Calculated properties

At the HSE06 hybrid DFT level, Sc3Ti5N8 (R-3m, No. 166) shows a DOS near E_F (about ±0.4 eV) of 0.280 states/eV per atom.
According to DFT-LDA, RuIr2Si2 (P-3m1, No. 164) has a DOS near E_F (about ±0.4 eV) of 0.576 states/eV per atom.
At the rMS-RPBEl level, the neutral Al vacancy (V_{Al}) (10-fold site) in SrAl (Cmcm, No. 63) (calculated in a cell of 32 atoms) shows a DOS near E_F (about ±0.4 eV) of 0.687 states/eV per atom.
According to optB88-vdW, Ti3GaO6 (R3) has a DOS near E_F (about ±0.4 eV) of 0.530 states/eV per atom, a DOS spin polarization near E_F of 34.87 % and a maximum atom-resolved spin moment of 0.979 μB.